First-principles data

Within vdW-DF-cx, Ba3HfTi2O9 [P-3m1] is found to have an electron effective mass of 0.61 m_0.

LiAlS2O8 [C2/m] was studied in r²SCAN, where its electron effective mass equals 0.57 m_0.